unimolecular gas-phase decomposition of Fe(CO)4(PH3) to Fe(CO)4 + PH3 by r2SCAN-D4//ωB97X-D3(BJ) (remark: not checked against measurements; the double hybrid and the other functionals disagree; a ground state's spin is unsure) -> bond dissociation energy (BDE) at 0 K 1.53 eV
cleavage of the GaCl(NH2)–Cl bond in gas-phase GaCl2(NH2) by r2SCAN-D4//ωB97X-D3(BJ) (remark: not checked against measurements) -> bond dissociation energy (BDE) at 0 K 4.29 eV
unimolecular gas-phase decomposition of Rh(SiH3)(CO)3 to Rh(SiH3)(CO)2 + CO by B2GP-PLYP-D3(BJ)//ωB97X-D3(BJ) (remark: not checked against measurements) -> bond dissociation energy (BDE) at 0 K 1.37 eV
the gas-phase dissociation SiCl2(NMe2) → SiCl(NMe2) + Cl by PBE0-D3(BJ)//ωB97X-D3(BJ) (remark: not checked against measurements) -> bond dissociation energy (BDE) at 0 K 2.83 eV
gas-phase dissociation ZrCp(NMe2)3 → ZrCp(NMe2)2 + NMe2 by r2SCAN-D4//ωB97X-D3(BJ) (remark: not checked against measurements) -> bond dissociation energy (BDE) at 0 K 3.33 eV
gas-phase dissociation ReMe3 → ReMe2 + CH3 by ωB97M-V//ωB97X-D3(BJ) (remark: not checked against measurements) -> bond dissociation energy (BDE) at 0 K 2.53 eV
gas-phase dissociation GaMe2(NEtMe) → GaMe2 + NEtMe by B2GP-PLYP-D3(BJ)//ωB97X-D3(BJ) (remark: not checked against measurements) -> bond dissociation energy (BDE) at 0 K 3.46 eV
the gas-phase dissociation MoH2F → MoH2 + F by PBE0-D3(BJ)//ωB97X-D3(BJ) (remark: not checked against measurements) -> bond dissociation energy (BDE) at 0 K 5.06 eV
unimolecular gas-phase decomposition of TiCl3(OH) to TiCl3 + OH by r2SCAN-D4//ωB97X-D3(BJ) (remark: not checked against measurements) -> bond dissociation energy (BDE) at 0 K 4.57 eV
the gas-phase dissociation VH4 → VH3 + H by ωB97M-V//ωB97X-D3(BJ) (remark: not checked against measurements) -> bond dissociation energy (BDE) at 0 K 1.62 eV
gas-phase PdS homolysis to Pd and S by CCSD(T)//ωB97X-D3(BJ) (remark: not checked against measurements) -> bond dissociation energy (BDE) at 0 K 2.67 eV
cleavage of the TiBr3–Cl bond in gas-phase TiClBr3 by ωB97M-V//ωB97X-D3(BJ) (remark: not checked against measurements; unsure, as CCSD(T) disagrees) -> bond dissociation energy (BDE) at 0 K 3.60 eV
unimolecular gas-phase decomposition of Rh(C2H4)(CO) to Rh(C2H4) + CO by B2GP-PLYP-D3(BJ)//ωB97X-D3(BJ) (remark: not checked against measurements) -> bond dissociation energy (BDE) at 0 K 1.86 eV
cleavage of the ZrCl(OH)2–Cl bond in gas-phase ZrCl2(OH)2 by r2SCAN-D4//ωB97X-D3(BJ) (remark: not checked against measurements) -> bond dissociation energy (BDE) at 0 K 5.07 eV
the gas-phase dissociation SiCl3(NH2) → SiCl2(NH2) + Cl by PBE0-D3(BJ)//ωB97X-D3(BJ) (remark: not checked against measurements) -> bond dissociation energy (BDE) at 0 K 4.64 eV
the gas-phase dissociation MoO2MeCl → Mo(O)MeCl + O by B2GP-PLYP-D3(BJ)//ωB97X-D3(BJ) (remark: not checked against measurements) -> bond dissociation energy (BDE) at 0 K 6.73 eV